Computed values

hexagonal Mo2WN (P63/mmc, no. 194) by PBEsol → lowest optical phonon at the zone centre (negative if imaginary) -32.03 cm⁻¹
ZrZnInAl (Pmmm) by r²SCAN → volume 18.3 Å³ per atom
orthorhombic Sr3Au6Zn3AlGa2 (F222, no. 22) by PBEsol → theoretical band gap 0.00 eV
Au2PbGa2 (P63/mmc) by LDA → volume 20.6 Å³ per atom
tetragonal MoZrTi2O8 (P422, no. 89) by r²SCAN → largest spin moment on one atom 1.659 μB
Sc6PSb5 (C2/m) by r²SCAN → mean distance from the Sb site to its 6 nearest neighbours 2.932 Å
Pb2Sc2O5 (C2/m) by r²SCAN (remark: doubtful) → hole mass (harmonic mean over directions) 1.432 m_e
MgZrIrCo (P4/nmm) by MACE-MPA-0 (machine-learned potential) → energy relative to the F-43m order 15.82 meV/atom
monoclinic Sc2In2Al3N7 (Cm, no. 8) by r²SCAN → formation energy -1.10 eV per atom
In2SSe2 (Cc) by PBEsol → transverse speed of sound in a polycrystal 1.656 km/s, elastic Debye temperature 180.6 K
ZrPo (P63/mmc), +1% uniaxial strain along [1-100] by r²SCAN → lattice constant a 3.860 Å, lattice constant c 8.193 Å, density 9.496 g/cm³, mean distance to the nearest neighbour 3.020 Å, shortest distance from Zr to its first shell of neighbours 3.020 Å, longest distance from Zr to its first shell of neighbours 3.024 Å; vs experimental value: unstrained ZrPo (NiAs type, P63/mmc): a = 4.031, c = 6.907 Å (298 K)
HfZrPt2Pd4 (P4/mmm), +0.8% biaxial strain in the (110) plane by r²SCAN → lattice constant a 5.625 Å, lattice constant c 4.070 Å, density 14.00 g/cm³, mean distance to the nearest neighbour 2.807 Å, shortest distance from Pt to its first shell of neighbours 2.813 Å, longest distance from Pt to its first shell of neighbours 2.857 Å
KB3S5 (P1) by LDA (remark: doubtful: it includes the strain energy of another functional's geometry) → formation energy -0.70 eV per atom
monoclinic La6HfSc2 (C2/m, no. 12), C2/m order with 67% unlike pairs by r²SCAN → theoretical band gap 0.00 eV
tetragonal TiPtAl2 (P4/mmm, no. 123), on the lattice of TiNiAl2 by r2SCAN+rVV10 → density of states within about 0.2 eV of the Fermi level 0.306 states/eV per atom, mean Fermi velocity 4.860 10⁵ m/s
Co4PdPt (Cm), no spin by PBEsol → density of states within about 0.4 eV of the Fermi level 2.257 states/eV per atom
orthorhombic Cs2AuSb (Cmcm, no. 63) by TASK → hole mass (harmonic mean over directions) 1.543 m_e
tetragonal Co2CuAl (P4/mmm, no. 123), on the lattice of Ru2CuAl by PBEsol → magnetic moment 0.37 μB per atom
ScCuOS (R-3m) by r²SCAN → electron effective mass 1.33 electron masses
hexagonal CsIrS2 (P63/mmc, no. 194) by PBEsol → formation energy -0.75 eV per atom
tetragonal Ge2SiN4 (I-42d, no. 122), -2% uniaxial strain along [001] by PET-OMAD-S (machine-learned potential) → energy relative to the unstrained cell 2.506 meV/atom, uniaxial stress, positive in tension -3.590 GPa
trigonal TaSiC2 (P3m1, no. 156), +0.8% biaxial strain in the (0001) plane by r²SCAN → density of states within about 0.4 eV of the Fermi level 0.296 states/eV per atom, energy relative to the unstrained cell 2.045 meV/atom, mean in-plane stress, positive in tension 3.356 GPa
zircon-type LuVO4 (I41/amd), +3% biaxial strain in the (001) plane, other dimensions held by PET-MAD-S 1.6 (machine-learned potential) → energy relative to the unstrained cell 19.76 meV/atom, mean in-plane stress, positive in tension 7.562 GPa
trigonal Mn2FePdNi2 (P3m1, no. 156) by SOGGA → density of states within about 0.2 eV of the Fermi level 1.175 states/eV per atom, spin polarisation near the Fermi level -16.66 %, largest spin moment on one atom 3.276 μB
tetragonal Gd4BiSbC4 (P4/mmm, no. 123) by PBEsol → formation energy 0.26 eV per atom
C4H11NO2S (Pmn21) by rVV10 → electron effective mass 0.98 electron masses
orthorhombic Ga6AlNSb6 (Imm2, no. 44) by PET-OMAD-S (machine-learned potential) → lowest optical phonon at the zone centre (negative if imaginary) -140.1 cm⁻¹
monoclinic ordered BeSiP1.5As0.5 (C2, no. 5) by SCAN+rVV10 → volume 17.0 Å³ per atom
rhombohedral In2BiS (R-3m, no. 166) by LDA → theoretical band gap 0.00 eV
Sr2AlNbO6 (Fm-3m), +2.4% uniaxial strain along [111] by GLLB-SC (remark: doubtful: the result may have an error that comes from the set-up or the analysis) → electron effective mass 1.19 electron masses
Pd3Sb2 (Ibam) by MACE-MPA-0 (machine-learned potential) → lowest optical phonon at the zone centre (negative if imaginary) 58.07 cm⁻¹
monoclinic ordered Al0.5Ga0.5In3N3P (Cm, no. 8) by SevenNet-0 (machine-learned potential) → volume 17.0 Å³ per atom